DFT results

Q: What does PET-OMat-S (machine-learned potential) give for Ru$_{3}$Si (#225) (remark: without LO-TO splitting)?
A: The ω$_{max}$(Γ) is 229 cm⁻¹.

Q: What does DFT-PBEsol give for AlB2N2P (I-4m2)?
A: The bulk modulus is 217 GPa.

Task: estimate the DFT (r2SCAN) result for Zn$_{2}$Rh$_{4}$HfSi (#123).
Answer: bulk resistivity at room temperature 15.3 micro-ohm cm

Task: estimate the DFT (r2SCAN) result for ordered Sn$_{0.5}$Ge$_{0.5}$S$_{0.5}$Te$_{0.5}$ (#160) (+0.8% (0001) biaxial strain).
Answer: atomic volume 27.0 A^3/atom